- hydroxylated wurtzite ZnO(0001), with 5.6 bridging OH per nm², surface Zn atom (bonded to 4 O, and to O of the adsorbate; 1.1 Å below the adsorbate-free surface's top heavy atom) beside the adsorbed product of the step OH* + H2O2 → OOH* + H2O, coverage 0.92 per nm²: r2SCAN ΔSCF on r2SCAN+rVV10 geometries (remark: the slab has an unscreened polarization field; the product may have lower forms) relaxation contribution to the Zn 2p3/2 chemical shift with respect to the substrate peak 0.35 eV